DFT results

formula & space group & system & functional & remark & S (600 K, doping 1e+18 cm⁻³) [μV/K] & S (600 K, doping 1e+19 cm⁻³) [μV/K] & S (600 K, doping 1e+20 cm⁻³) [μV/K] & S (600 K, doping 1e+21 cm⁻³) [μV/K] \\
\hline
trigonal Ag1 F6 Rh1 Zn1 & P$\bar{3}$1c, trigonal & p-type conduction & r2SCAN + SOC & The holes are so heavy that they may hop rather than move in bands, which the calculation assumes & 812 & 613 & 415 & 219 \\
CaRh2O4 & Pnma & holes & HSE06 + SOC & The holes are so heavy that they may hop rather than move in bands, which the calculation assumes & 825 & 626 & 428 & 233 \\